1. hydroxylated MgO(111), with 13.1 bridging OH per nm², recoil ejection of OH from the surface, kick along the outward normal to the group OH as a whole, which has 3 O-Mg bonds to the surface and whose O lies 0.96 Å below the highest atom, 0.91 nm² cell at 0 K, one trajectory after a recoil of 6.9 eV: r2SCAN molecular dynamics (remark: the fragment may still share charge with the slab where its flight was stopped) potential energy gained by the system at time 6.21 fs 0.88 eV, potential energy gained by the system at time 13.02 fs 1.97 eV, potential energy gained by the system at time 19.26 fs 2.50 eV, potential energy gained by the system at time 27.44 fs 3.16 eV, potential energy gained by the system at time 36.31 fs 3.51 eV, potential energy gained by the system at time 45.31 fs 3.88 eV